* zinc-blende GaAs (F-43m), H<sub>i</sub>–Ga<sub>As</sub> complex, charge -1, atom: As with 4 Ga at 2.42 to 2.45 Å, 3.9 Å from the defect: HSE06 ΔSCF on r2SCAN geometries (remark: such values missed their lab check; one k-point can split like atoms by about 0.3 eV) As 3d core-level shift (CLS) referenced to the ideal bulk crystal -0.38 eV
* [Sn(C<sub>2</sub>H<sub>4</sub>NO<sub>2</sub>)(OH)<sub>3</sub>(H<sub>2</sub>O)](aq) + C<sub>2</sub>H<sub>5</sub>NO<sub>2</sub> ⇌ [Sn(C<sub>2</sub>H<sub>4</sub>NO<sub>2</sub>)<sub>2</sub>(OH)<sub>2</sub>](aq) + 2 H<sub>2</sub>O, ligand, in any protonation state: glycinate: LC-ωPBE-D3(BJ)/SMD//B3LYP-D4 with no outer waters (remark: not checked against measurements, and ωB97M-V/SMD's mean absolute error on binding constants is 9.3 log units) common logarithm of the reaction equilibrium constant at 25 °C 7.8
* clean (2 × 1) Si(001) surface, band of the symmetric B-H stretch of BH2 bonded to C and Si (one mode per cell) at the reacting site after the step BH3(g) → BH2* + H* (at the two atoms of one dimer (bare Si and bare C)), 2.4 nm² surface cell: r2SCAN+rVV10 (remark: not checked against measurements; the product may have lower forms) IR intensity per cell with the field normal to the surface 26 km/mol
* Ge(111), with one H on each top Ge atom, etch step (*Ge)Ge(OH)3 + HCl(g) → *GeH + GeCl(OH)3(g) (HCl breaking the last Ge-Ge back bond), 1.25 nm² cell: r2SCAN+rVV10 (remark: not checked against measurements) initial-state adsorption energy E<sub>ad</sub> (negative for binding) -0.46 eV, relative energy of the separated products (separated reactants = 0) 0.04 eV, reaction energy before product desorption (relative to isolated reactants) -0.27 eV, desorption energy E<sub>des</sub> of the volatile product 0.31 eV
* bare (-111) surface of monoclinic ZrO<sub>2</sub>, surface Zr atom (bonded to 6 O and H, and to C of the adsorbate; 1.5 Å below the adsorbate-free surface's top heavy atom) beside intact adsorbed Zr(NEtMe)4, adsorption density 0.75 nm⁻²: PBEsol ΔSCF on r2SCAN+rVV10 geometries (remark: its lab check passed, but had no case like this; less sure, as electrons probably drifted into a level that the hole pulls down; less sure for a transition metal in a compound) Zr 3d5/2 binding energy shift relative to the substrate peak -0.12 eV
* ZrSSe (Se-Zr-S from the bottom) on HfSe<sub>2</sub> bilayer sliding from AbC AbC to AbC BcA stacking, stacking notation starts at the bottom, capitals mark anions, common in-plane lattice imposed on the layers: optB86b-vdW (remark: not checked against measurements; sensitive to the choice of valence shells) binding energy between the layers in AbC AbC stacking 22.94 meV/Å^2, barrier for layer sliding away from the AbC AbC registry 35.92 meV per unit cell, areal energy barrier to sliding, leaving the AbC AbC stacking configuration 3.000 meV/Å^2, E<sub>b</sub> for sliding from AbC BcA stacking 2.93 meV per unit cell, maximum interlayer shear stress for sliding out of AbC AbC stacking 548 MPa
* CF<sub>4</sub> on an initially clean (110) surface of In<sub>0.5</sub>Ga<sub>0.5</sub>As, molecularly adsorbed at 0.69 per nm²: r2SCAN+rVV10 (remark: this method missed its lab check; the alloy is an ordered stand-in) electronic adsorption energy ΔE<sub>ads</sub>, exothermic negative -0.24 eV
* baddeleyite-type HfO<sub>2</sub>, V<sub>O</sub>–Nb<sub>Hf</sub> complex, charge -2, spin 1/2, on the O site with 4 Hf at a mean 2.20 Å, about C1 symmetry, nucleus: Hf with 6 O at 2.07 to 2.26 Å, 3.14 Å from the atom with the most spin: HSE (remark: hardly checked against measurements for such a metal; the isotropic part lacks core polarization) principal component of A(¹⁷⁷Hf) with the smallest absolute value -29.2 MHz, ¹⁷⁷Hf A-tensor eigenvalue of intermediate magnitude -31.8 MHz, hafnium-177 hyperfine interaction tensor eigenvalue farthest from zero -34.5 MHz
* rearranged form of bare β-Si3N4(0001), after adsorbing 12.0 H per nm², removal of one surface atom as NH3(g), 1.50 nm² cell: r2SCAN+rVV10 (remark: not checked against measurements; a rebuilt layer, which a real surface needn't reach; an upper bound) removal energy at the easiest site found, with any ligands taken from the surface 5.37 eV
* wurtzite AlN (P6<sub>3</sub>mc), Hg<sub>Al</sub>, charge +1, spin 1, about Cs symmetry, nucleus: Al with 4 N at 1.88 to 1.90 Å, 1.9 Å from the atom with the most spin: HSE quadrupole coupling constant C<sub>Q</sub>(²⁷Al) 4.43 MHz, quadrupole asymmetry parameter 0.02, ∫(ρ↑ − ρ↓) dV over the atom's Voronoi cell -0.001 electrons, atomic s spin population ρ<sub>s</sub> (PAW sphere) -0.002 electrons, l = 1 component of the spin population in the atom's PAW sphere -0.003 electrons, d contribution to the site's PAW-sphere spin magnetisation 0.003 electrons
* near-interface Ga dangling bond with three N back-bonds at Al<sub>2</sub>O<sub>3</sub>/Al<sub>0.25</sub>Ga<sub>0.75</sub>N(0001), 0.9 Å into the Al0.25Ga0.75N from interface 1, the Ga face, (0001), of Al0.25Ga0.75N against Al2O3, total charge 0, reaction: Ga-H → bare Ga + H on a nearby anion: HISS (remark: one path at one site in one model; not checked against measurements) activation energy of the forward reaction 2.69 eV, backward barrier 0.84 eV, reaction energy 1.85 eV
* product-complex minimum on the gas-phase potential energy surface for the protolysis RuF₅ + H₂O₂ → Ru(OOH)F₄ + HF, total spin 3/2: ωB97M-V//ωB97X-D3(BJ) (remark: not checked against measurements) enthalpy at 298 K with respect to the infinitely separated reactants -132.6 kJ mol⁻¹
* zinc-blende CdTe, Ti<sub>Cd</sub>, most stable configuration of each charge state: DD-r2SCAN (remark: not checked against measurements) defect relaxation volume for q = 0 -0.9 Å^3, dE_f/dε for biaxial strain in the (001) plane, tension positive, q = 0 2 meV/%, strain derivative of the defect formation energy under uniaxial tension along [110], charge state 0 1 meV/%
* RuSi (Pm-3m), K diffusing by the vacancy mechanism, occupying the Si lattice site, associated with a missing Si atom: optB86b-vdW on r2SCAN geometries (remark: the same calculation in r2SCAN missed its lab check; may not be converged with the cell's size) activation energy of diffusion at a fixed vacancy concentration 1.85 eV
* In-Zn-O in the amorphous phase (In:Zn at. ratio 1:2), O atom (bonded to 1 In and 3 Zn; 2.93 Å from the defect) at interstitial H (charge -1; as H on metal; nearest metals Zn at 1.8 Å, In at 1.9 Å, In at 2.3 Å, Zn at 2.8 Å and Zn at 3.2 Å): r²SCAN (remark: such values missed their lab check; a learned potential made the glass; usually not the lowest form at this charge; includes a lasting rearrangement of the glass; the sign means little, as η is near 1) ¹⁷O quadrupolar coupling constant C_Q -1.20 MHz, η (EFG) 0.90
* gallium dangling bond back-bonded to three nitrogen atoms near the interface of SiO<sub>2</sub> on polar GaN faces, 0.7 Å into the GaN from interface 1, the Ga face, (0001), of GaN against SiO2, total charge 0, reaction: among the atoms of Ga-F + H2O, a step that breaks Ga-F, Ga-O and Ga-O and forms Ga-O, Ga-O and Ga-F: r2SCAN+rVV10 (remark: one path at one site in one model; a more direct path may be much lower; not checked against measurements) energy at the top of the reaction barrier, taking the isolated uncharged passivated site plus H<sub>2</sub>O in vacuum as zero -0.22 eV
* beta-Ga<sub>2</sub>O<sub>3</sub> (C2/m), Fe<sub>i</sub>, q = +3, spin state 2S = 5: HSE (remark: rough, as a distortion around the defect is nearly unstable) force constant k of the Fe–O stretch (2 nearest O atoms) 13.5 eV/Å², spring constant for stretching between iron and the 3rd closest oxygen atom 8.1 eV/Å², k<sub>stretch</sub>(Fe–O) for the 4th nearest O 2.2 eV/Å², radial spring constant between iron and the 5th to 6th closest oxygen atoms -0.8 eV/Å²
* Ni (Fm-3m), shear plane (111), shear direction [-1-12], remaining stresses zero: GGA-PBEsol (remark: past the first instability in PBEsol) d<sub>min</sub>(Ni–Ni) at peak stress (neighbor pairs of the unstrained lattice) 2.3 Å, max. Ni-Ni interatomic distance at max. stress (zero-strain neighbor list) 2.70 Å
* SrTiO<sub>3</sub> with an amorphous structure, reaction Sr-O + HCl → Sr-Cl + H-O of one molecule with one Sr-O bond, reacting bond 2.44 Å, picked for a low product, attacked Sr CN(O) = 7, leaving O CN = 1 Ti + 3 Sr, angles to the bond 100°/105°/111°: r2SCAN+rVV10 (remark: this method missed its lab check on reaction energies; a learned potential made the glass; other bonds change too; the search is unsure in glasses with a metal; the molecule splits at another bond first; the attacked bond doesn't fully break) reaction energy relative to the gas-phase molecule and the pristine glass (negative = exothermic) -2.09 eV
* CHCHCC(O)CH₂CH₂CC(a) → CCHCC(O)CH₂CH₂CC(a) + H(a) on the Ir(100) facet: rev-vdW-DF2 C-H separation at the saddle point for the dissociating bond 1.43 Å, ν‡ (magnitude of the imaginary frequency, fixed slab) 749 cm-1, total net Bader charge of the adsorbed species in the TS geometry -1.20 e, ZPE correction to the forward barrier -0.18 eV
* WSi2 (I4/mmm), P trapped at a vacancy of Si, P next to 5 W and 9 Si, including the vacancy's formation, P taken from P2 gas, removed Si referred to the pure element: PBEsol on rescaled r2SCAN geometries (remark: not checked against measurements; vacancy energies converge slowly with the cell's size in this crystal) E<sub>sol</sub> (no ZPE) -0.76 eV, impurity solution energy after r2SCAN zero-point correction -0.73 eV
* HBr adsorbed on Sc/Si-terminated ScSi(010) (axes c < a < b): r2SCAN+rVV10//rev-vdW-DF2 (remark: the same calculation in rev-vdW-DF2 missed its lab check on binding energies; some starts fell apart, so it may be short-lived) Gibbs free energy change on adsorption (harmonic) at 200 °C and 10 Pa 0.57 eV, Gibbs free energy change on adsorption (harmonic) at 300 °C and 10 Pa 0.78 eV, Gibbs free energy change on adsorption (harmonic) at 400 °C and 10 Pa 0.98 eV
* wurtzite ZnO, Mg<sub>Zn</sub>–Cu<sub>Zn</sub> complex, charge 0, spin 1/2, about C1 symmetry, nucleus: Cu with 4 O at 1.89 to 2.04 Å, part of the defect and with the most spin: r2SCAN on HSE06 geometries (remark: transition-metal guests' couplings missed their lab check; much of the isotropic part may be the PAW potential's error; the orbital term is left out, and may be large) A<sub>iso</sub>(⁶³Cu) -191 MHz
* the reaction CCHCH2CHC* + O* → CCHCHCHC* + OH* on Pt(111): optB88-vdW//rev-vdW-DF2 (remark: the same calculation in rev-vdW-DF2 missed its lab check) activation energy E<sub>a</sub> (reference: reactants adsorbed separately) 1.44 eV
* (100) surface of HfF<sub>4</sub>, ligand transfer F* + BCl3 → Cl* + BFCl2, which hands Cl to a top Hf atom (originally bonded to 6 F; already with 1 Cl in place of as many F), 1.52 nm² supercell: HSE06-D3(BJ)//r2SCAN+rVV10 (remark: not checked against measurements) binding energy of the reactant on the surface before reaction (negative if bound) -0.54 eV, ΔE<sub>r</sub> from isolated reactants to desorbed products -0.06 eV, ΔE from separated reactants to adsorbed products, prior to desorption -0.36 eV, desorption energy of the volatile product 0.30 eV
* gas-phase SiH<sub>2</sub>Cl<sub>2</sub> activation by Mo(C<sub>6</sub>H<sub>6</sub>)(CO)<sub>2</sub> through oxidative addition to yield MoH(SiHCl<sub>2</sub>)(C<sub>6</sub>H<sub>6</sub>)(CO)<sub>2</sub>: ωB97X-D3(BJ) (remark: the bond is only partly broken in the product) r(Si···H) in the product (cleaved bond) 1.86 Å, product Mayer bond order for the broken silicon–hydrogen bond 0.32, distance between the newly bonded Mo and Si atoms in the product 2.42 Å, Mayer bond order of the new Mo-Si bond in the product 0.83, distance between the newly bonded Mo and H atoms in the product 1.72 Å, Mayer bond order of the new Mo-H bond in the product 0.58
* tetragonal (P42/nmc) HfO2 with Er on 6.25% of the cation sites and compensating vacancies on 1.56% of the O sites, clamped to the polar phase's (111) plane at -2% biaxial strain, in its own lowest orientation, one quasi-random Hf30Er2O63 cell: r2SCAN+rVV10 (remark: the tetragonal cell is distorted, and is tetragonal only on average) average in-plane normal stress, (σ<sub>1</sub> + σ<sub>2</sub>)/2, tension positive -1.1 GPa
* zinc-blende AlAs (F-43m), C on As's site next to interstitial H, charge 0, C3v symmetry, local vibrational mode: the highest of 9, mainly a stretch of C-H: HSE06 at r2SCAN's lattice harmonic frequency calculated in the 64-atom host supercell with one k-point 2815 cm-1
* amorphous In-Ga-Zn-O (In:Ga:Zn = 1:4:1), 18 O atoms (those within 4 Å of the defect) at an O vacancy with one H 3.1 Å away (charge -1; as H on metal; the missing O was bonded to 3 Ga; the metals nearest to the vacant site are Ga at 1.6 Å, Ga at 2.3 Å, Ga at 2.6 Å, Ga at 3.0 Å and Zn at 3.2 Å): r²SCAN (remark: not checked against measurements; a learned potential made the glass; it may ionize in a larger cell; metals trap two of the electrons, and in HSE06 such forms are almost never as stable as charge +1; includes a lasting rearrangement of the glass; without the cell's charged background, about 0.2 eV higher per unit of positive charge) average initial-state O 1s core-level binding energy shift relative to the same atoms in the defect-free structure -0.07 eV
* clean Ru(10-10) single-crystal surface, ordered monolayer of the carboxylic acid C5H10O2 (R-COOH → RCOO* + ½ H2, R = butyl): BEEF-vdW on rev-vdW-DF2 geometries (remark: not checked against measurements; a small difference, which magnifies errors) ΔE<sub>rxn</sub> per additional molecule for a coverage change from 3.49 to 4.36 nm⁻² (exothermic if negative) -2.3 eV
* polar orthorhombic (Pca21) ZrO2 with Zn on 6.25% of the cation sites and W on 6.25% of the cation sites, stress-free, one quasi-random Zr28Zn2W2O64 cell: r2SCAN+rVV10 V/N<sub>cation</sub> 33.59 Å^3, mean anion polar displacement (fluorite reference) 0.273 Å
* θ-Al<sub>2</sub>O<sub>3</sub> (C2/m), V<sub>Al</sub>–Mg<sub>Al</sub> complex, charge -1, spin 3/2, on the Al site with 4 O at a mean 1.77 Å and the Al site with 6 O at a mean 1.93 Å, about Cs symmetry, nucleus: Mg with 6 O at 1.99 to 2.15 Å, part of the defect, 3.56 Å from the atom with the most spin: r2SCAN on HSE06 geometries (remark: the ground state is unsure) ²⁵Mg quadrupolar coupling constant C<sub>Q</sub> -4.58 MHz, ∫(ρ↑ − ρ↓) dV over the atom's Voronoi cell -0.001 electrons